When single-layer SnS with the SnS structure (at +4% strain along the armchair axis with the other axis held, uniform polarization reversal at fixed lattice, s is the path length over all atoms) is calculated with r2SCAN+rVV10 (remark: not checked against measurements), the polar displacement of the metals along the armchair axis at s = 0.16 Å is 0.43 Å, the polar displacement of the metals along the armchair axis at s = 0.35 Å is 0.33 Å, the polar displacement of the metals along the armchair axis at s = 0.56 Å is 0.17 Å, the polar displacement of the metals along the armchair axis at s = 0.8 Å is 0.04 Å and the polar displacement of the metals along the armchair axis at s = 1.01 Å is 0.00 Å. We ran r2SCAN-D4//ωB97X-D3(BJ) on the gas-phase dissociation GaMe3(NMe3) → GaMe2(NMe3) + CH3 (remark: not checked against measurements) and found that its bond dissociation energy at 0 K is 3.07 eV. When the breaking of the Ge-O bond in a cluster model of GeO2, GeCl2(OH)-OGeH3, on reaction with HF2⁻ in the aqueous phase (plus 3 explicit H2O, etchant conc. 1 M, proceeding associatively) is calculated with ωB97M-V/C-PCM//B3LYP-D4 (remark: this method missed its lab check), the Gibbs energy of the product complex relative to the separated reactants (25 °C) is -15.1 kJ/mol. When the Si_Mo defect 3.0 Å below the Mo(100) surface is calculated with rev-vdW-DF2 (remark: this method missed its lab check on pure metals), the substitution energy (Si taken from solid Si, Mo returned to solid Mo) is -0.57 eV and the segregation energy (from the like site 4.6 Å deep, negative if this site is favored) is -0.50 eV. We ran r²SCAN on F replacing C (F_C) in 4H-silicon carbide (4H polytype, charge state +3, point group Cs) and found that its bond length F-Si (the shortest at the defect) is 1.886 Å and its net spin moment is 0 μB. We ran rev-vdW-DF2 on Co(cyclo[C(CHCH3)CHCHCHCH]) adsorbed on Si-terminated CoSi2(111) and found that its net Bader charge on the adsorbate is -0.45 e, its work function change on adsorption (one adsorbate per 1.12 nm²) is -1.04 eV and its highest harmonic wavenumber of the adsorbate is 3148 cm-1. We ran ωB97M-V//ωB97X-D3(BJ) on the gas-phase dissociative electron attachment e⁻ + ZnCl2(SMe2) → ZnCl2⁻ + Me2S (remark: not checked against measurements) and found that its thermochemical threshold energy at 0 K is -0.34 eV. We ran transition-state theory on rev-vdW-DF2//r2SCAN+rVV10 on H2 adsorbed on a full inhibitor layer of aniline (bound by aniline → C6H6N* + ½ H2; 4.5 per nm²) on bare TiN(100) (1.78 nm² cell, gas at 10 Pa) (remark: r2SCAN+rVV10 missed its lab check on layers' densities and losses) and found that its log10 of the equilibrium fractional coverage by the intact molecule, ignoring reactions (250 °C) is -8.6. When a C atom (in CHF2; bonded to H and 2 F, and to O of the surface) of reacted CF2 (turned into CHF2 (with H from the slab, on O)) on Si(100)-(2×1), with one OH and one H on each dimer, and every OH on the same side of the row (coverage 0.85 per nm²) is calculated with r2SCAN ΔSCF on r2SCAN+rVV10 geometries (remark: not checked against measurements; other products may be lower), the initial-state part of the C 1s shift (relative to C bonded to 2 F in gaseous CF2) is -0.02 eV. When a Ga atom (in C4H10Ga; bonded to 2 C, and to 2 Ni and Al of the surface) of reacted GaEt3 (split into C4H10Ga (on Al and Ni) and C2H5 (on Al and Ni)) on bare NiAl (110) substrate (surface concentration Γ = 1.08 nm⁻²) is calculated with r2SCAN+rVV10 (remark: other products may be lower), the shortest bond length Ga-C is 2.01 Å, the longest bond length Ga-C is 2.02 Å, the bond length Ga-Ni (to the surface) is 2.51 Å, the bond length Ga-Al (to the surface) is 2.82 Å and the height above the adsorbate-free surface's top heavy atom is 1.9 Å. When the gas-phase reaction [Ag(NH2)]2 → 2 Ag(NH2) is calculated with ωB97M(2)//PBE0-D3(BJ) (remark: not checked against measurements), the dissociation enthalpy at 298 K is 200.2 kJ/mol. We ran r2SCAN on r2SCAN+rVV10 geometries on the reaction Si-O + HBr → Si-Br + H-O of one molecule with one Si-O bond in porous organosilicate glass (SiCOH) with two methyl groups to three Si (modelled as Si27C18O45H54) (at one 1.64 Å bond picked for a low transition state, with the attacked Si bonded to 3 O and 1 C, and the leaving O to 2 Si at an angle of 133° to the bond) (remark: not checked against measurements; the glass is a bond-switching model) and found that its energy of the molecule beside the bond before it reacts (relative to the free gas and the empty glass) is -0.23 eV.